{"formula": "V5Al2C3", "sg": "R-3m", "xc": "DFT-r2SCAN", "avg. on-site spring constant k of V [N/m]": 286, "avg. on-site spring constant k of Al [N/m]": 125, "avg. on-site spring constant k of C [N/m]": 303}
{"formula": "AgInSnS4", "sg": "#74", "xc": "DFT-r2SCAN", "electronic dielectric constant": 7.45, "ionic dielectric constant": 5.49, "real part of the refractive index": 2.73, "double refraction": 0.035, "normal-incidence reflectivity from ε_∞": 0.215, "clamped-ion polarisability [Å³ per formula unit]": 25.8}
{"formula": "Ti2TeS6", "sg": "C2/m", "xc": "r2SCAN and r2SCAN+rVV10", "ω_LO,max [cm^-1]": 377}
{"formula": "RuAsP", "sg": "#31", "case": "p-type transport", "xc": "HSE06+SOC", "(PF/τ)_max (300 K) [×10¹⁰ W/(m K² s)]": 27, "(PF/τ)_max (600 K) [×10¹⁰ W/(m K² s)]": 77, "(PF/τ)_max (900 K) [×10¹⁰ W/(m K² s)]": 120}